Calculated properties

With GGA-PBEsol, we obtain for hafnium incorporated on the zirconium sublattice in cubic ZrNbW$_4$ [No. 216] (substituted fraction x = 1/4) a density of states within about 0.4 eV of the Fermi energy of 0.610 states/eV per atom.